Hf2O [P-3m1, no. 164] was studied in LDA, where its density of states within about 0.2 eV of the Fermi energy equals 0.254 states/eV per atom and its average Fermi velocity equals 6.140 10⁵ m/s.
B2 PtAl [Pm-3m, no. 221] was studied in r2SCAN+SOC, where its density of states within about 0.2 eV of the Fermi energy equals 0.321 states/eV per atom.